HISS run on an O vacancy near the interface of orthorhombic HfO2(100) on amorphous SiO2, 3.0 Å into the orthorhombic HfO2 from interface 1, at a site bonded to 4 Hf (remark: one site in one model; shallow levels aren't counted) finished: most stable charge state for EF at the valence band maximum of orthorhombic HfO2 = 2 e, stable charge state with the Fermi level at the CBM of orthorhombic HfO2 = -2 e